Calculated properties

4H-SiC (P63mc), Mn on C's site, 4H polytype, quasi-cubic (k) C site, charge +2, 3 unpaired electrons, Mn relaxed off the site, like an interstitial beside a vacancy; r2SCAN meta-GGA; on-site force constant of Mn (softest direction): 14.0 eV/Å²; on-site force constant of Mn (intermediate direction): 24.6 eV/Å²; on-site force constant of Mn (stiffest direction): 24.6 eV/Å²
α-Al2O3 (R-3c), Mn on Al's site, charge +1, 3 unpaired electrons; DFT (PBEsol); on-site force constant of Mn (softest direction): 29.6 eV/Å²; on-site force constant of Mn (intermediate direction): 31.7 eV/Å²; on-site force constant of Mn (stiffest direction): 31.7 eV/Å²